DFT results

crystal	system	method	calculated thin-slab energy gap before the reaction step, taking surface states into account [eV]	calculated electronic band gap of the product-adsorbed thin slab, with surface states included [eV]
β-phase Si3N4 (0001) surface functionalized with NH2 at 6.0 groups/nm² and NH at 6.0 groups/nm²	etch step (*N)2(*NH)Si(SH) + HF(g) → (*N)2SiF(SH) + *NH2 (HF breaking the Si-N back bond (to *NH)), periodic slab with a lateral area of 1.50 nm²	r²SCAN+rVV10	3.91	3.95